Calculated properties

| crystal | symmetry | theory | result |
|---|---|---|---|
| Li2PuF6 | P-31m | r²SCAN+U | net magnetic moment μ 0.4 μ_B/atom |
| Ag6AlSb | P4/mmm, no. 123 | r²SCAN | plasma energy 6.16 eV; rms Fermi velocity ⟨v_F²⟩^(1/2) 10.1 ×10⁵ m/s; bulk resistivity × electron mean free path 13.9 ×10⁻¹⁶ Ω m²; minimum plasma frequency 5.01 eV; ħω_p (max) 6.66 eV; resistivity scaling figure of merit ρλ for the best axis 12.0 ×10⁻¹⁶ Ω m² |
| Bi2Se2S | Pnma | r²SCAN + spin-orbit coupling | valence-band spin splitting 0.00 meV; spin-splitting coefficient αVB 0.00 eV Å; conduction-electron spin splitting 0.00 meV; spin-splitting coefficient α for conduction electrons 0.00 eV Å |
| C10H20MoN2O2 | P-1, no. 2 | r²SCAN+rVV10 shifted to the HSE06 gap | RI at 589 nm (vibration direction 57° from b) 1.76; 589 nm refractive index along an indicatrix axis inclined at 27° to a 1.84; index of refraction at 589 nm for light polarized 42° from the c-axis 2.11 |
| Mg4TiAu5 | Pmmm, no. 47 | r²SCAN | volume per atom 17 Å³ per atom |
| NiGa2Cl8 | C2/c, no. 15 | r²SCAN+U+rVV10 | Néel temperature 0.63 K; magnetic transition temperature from mean-field theory (MFT) 1.0 K; θCW -1.4 K; total magnon bandwidth W_mag 0.34 meV; maximum magnon velocity 0.29 km/s; lowest magnon propagation speed 0.06 km/s |
| CaAuAl3 | I4mm, no. 107 | r²SCAN | Ca 3d PDOS at EF (states/eV/Ca atom) 0.29; Au 5d PDOS at EF (states/eV/Au atom) 0.075; Al 3p PDOS at EF (states/eV/Al atom) 0.37 |
| TaPd6Te | P4/mmm, no. 123 | r²SCAN | Te 5p orbital occupancy per atom 4.1; tellurium 5p band centre (filled states only, Fermi level at zero) -4.39 eV |